DFT results

LAK on r²SCAN geometries run on low-density a-InGaZnO4 model with ρ = 5.24 g·cm⁻³, O atom (bonded to 1 In and 2 Ga at 1.84 to 2.10 Å), no defects, quench #7 (remark: such values missed their lab check; a learned potential made the glass) finished: electric quadrupole coupling constant C_Q of the O-17 nucleus = 4.50 MHz